DFT results

Crystal  Symmetry  Case  Theory  Remark  Isotropic hyperfine coupling constant of ¹⁷⁷Hf [MHz]  Axial part (A∥ − A_iso)/2 of the ¹⁷⁷Hf hyperfine tensor [MHz]
hafnia (HfO₂)  No. 29  vacancy-silicon pair (V_O–Si_Hf), charge -3, spin 1/2, on the O site with 3 Hf at a mean 2.10 Å, about C1 symmetry, nucleus: Hf with 7 O at 2.06 to 2.26 Å, 5.48 Å from the atom with the most spin  HSE06 hybrid DFT  hardly checked against measurements for such a metal; the electron may be partly the host's own; the orbital term is left out, and may be large; the isotropic part lacks core polarization  20.2  0.68